Q: What does PET-OMat-S (machine-learned potential) give for trigonal Al$_{2}$CrZr$_{3}$C$_{2}$ [P3m1]?
A: The minimum optical phonon frequency ω$_{min}$ at the Γ point (imaginary modes negative) is 72.99 1/cm.

Task: estimate the DFT (r2SCAN) result for tetragonal Np [P4/nmm] (ε$_{biax}$ = +1.2% in the (001) plane).
Answer: minimum optical phonon frequency ω$_{min}$ at the Γ point (imaginary modes negative) 81.79 1/cm

Q: What does SevenNet-0 (machine-learned potential) give for monoclinic Ca$_{8}$Te$_{3}$SeCl$_{8}$ [C2/m]?
A: The minimum optical phonon frequency ω$_{min}$ at the Γ point (imaginary modes negative) is -62.76 1/cm.

Task: estimate the MACE-MPA-0 (machine-learned potential) result for monoclinic HfCs$_{4}$O$_{4}$ [C2/m].
Answer: minimum optical phonon frequency ω$_{min}$ at the Γ point (imaginary modes negative) -188.1 1/cm

Task: estimate the MACE-MPA-0+D3(BJ) (machine-learned potential) result for tetragonal Pb$_{3}$SnNa$_{4}$Br$_{12}$ [I4/m].
Answer: minimum optical phonon frequency ω$_{min}$ at the Γ point (imaginary modes negative) -78.66 1/cm

Task: estimate the PET-MAD-S 1.6 (machine-learned potential) result for tetragonal Nb$_{2}$RhIrBa$_{2}$F$_{2}$ [P-4m2].
Answer: minimum optical phonon frequency ω$_{min}$ at the Γ point (imaginary modes negative) -123.7 1/cm

Q: What does DFT (PBEsol) give for hexagonal CuAgRb$_{2}$Te$_{2}$ [P-6m2]?
A: The minimum optical phonon frequency ω$_{min}$ at the Γ point (imaginary modes negative) is 36.60 1/cm.

Q: What does PBEsol+D3(BJ) give for cubic Mg$_{2}$Si [Fm-3m] (remark: doubtful: differences from other cells or methods may come from unequal k-meshes, smearings or other settings)?
A: The minimum optical phonon frequency ω$_{min}$ at the Γ point (imaginary modes negative) is 289.2 1/cm.

Q: What does PET-OMAD-S (machine-learned potential) give for La4Al3 [R-3]?
A: The minimum optical phonon frequency ω$_{min}$ at the Γ point (imaginary modes negative) is -26.92 1/cm.

Task: estimate the MACE-MPA-0 (machine-learned potential) result for orthorhombic Mn$_{3}$Tl$_{2}$Se$_{4}$ [Fmmm] (remark: not the ground state; doubtful: it relaxed to a cell whose proportions differ from the given one's by over 8%).
Answer: minimum optical phonon frequency ω$_{min}$ at the Γ point (imaginary modes negative) 18.47 1/cm

Task: estimate the DFT (PBEsol) result for monoclinic Cd$_{2}$BeSSe$_{2}$ [Cm].
Answer: minimum optical phonon frequency ω$_{min}$ at the Γ point (imaginary modes negative) 48.90 1/cm

Task: estimate the DFT (PBEsol) result for Pd4CoNiIn6 [I4/mmm].
Answer: minimum optical phonon frequency ω$_{min}$ at the Γ point (imaginary modes negative) 65.98 1/cm

Q: What does MACE-MPA-0 (machine-learned potential) give for In3BSb4 [Amm2]?
A: The minimum optical phonon frequency ω$_{min}$ at the Γ point (imaginary modes negative) is 27.45 1/cm.

Q: What does rVV10 give for triclinic C$_{18}$H$_{10}$O$_{4}$ [P-1]?
A: The minimum optical phonon frequency ω$_{min}$ at the Γ point (imaginary modes negative) is 56.21 1/cm.

Q: What does PET-OMat-S (machine-learned potential) give for trigonal Al$_{2}$InNP$_{2}$ [P3m1]?
A: The minimum optical phonon frequency ω$_{min}$ at the Γ point (imaginary modes negative) is 39.50 1/cm.

Q: What does PET-MAD-S 1.6 (machine-learned potential) give for tetragonal AlZn$_{2}$LiSe$_{4}$ [I-4]?
A: The minimum optical phonon frequency ω$_{min}$ at the Γ point (imaginary modes negative) is 78.03 1/cm.

Task: estimate the MACE-MPA-0 (machine-learned potential) result for Pd5Au [Cmmm].
Answer: minimum optical phonon frequency ω$_{min}$ at the Γ point (imaginary modes negative) 99.33 1/cm

Task: estimate the PET-OMat-S (machine-learned potential) result for orthorhombic Sn$_{2}$Cu$_{3}$Pd$_{3}$ [Pmmm].
Answer: minimum optical phonon frequency ω$_{min}$ at the Γ point (imaginary modes negative) 66.78 1/cm

Task: estimate the rVV10 result for triclinic C$_{5}$H$_{5}$N$_{3}$O [P-1] (under 2 GPa pressure).
Answer: minimum optical phonon frequency ω$_{min}$ at the Γ point (imaginary modes negative) 63.43 1/cm

Task: estimate the PET-OMat-S (machine-learned potential) result for Hf3NbC2Si2 [P3m1].
Answer: minimum optical phonon frequency ω$_{min}$ at the Γ point (imaginary modes negative) 68.11 1/cm

Q: What does DFT (PBEsol) give for tetragonal Pb$_{2}$Mn$_{2}$Ba [I4/mmm]?
A: The minimum optical phonon frequency ω$_{min}$ at the Γ point (imaginary modes negative) is -27.96 1/cm.

Q: What does DFT (PBEsol) give for cubic TaZrK$_{2}$N$_{6}$ [Fm-3m]?
A: The minimum optical phonon frequency ω$_{min}$ at the Γ point (imaginary modes negative) is 144.7 1/cm.

Q: What does DFT (r2SCAN) give for orthorhombic UK$_{2}$O$_{4}$ [Cmmm]?
A: The minimum optical phonon frequency ω$_{min}$ at the Γ point (imaginary modes negative) is 67.69 1/cm, the average ε$_{∞}$ is 2.784 and the n$_{∞}$ (orientational average) is 1.669.

Task: estimate the SevenNet-0 (machine-learned potential) result for tetragonal Ti$_{4}$NbN$_{5}$ [I4/mmm].
Answer: minimum optical phonon frequency ω$_{min}$ at the Γ point (imaginary modes negative) -42.47 1/cm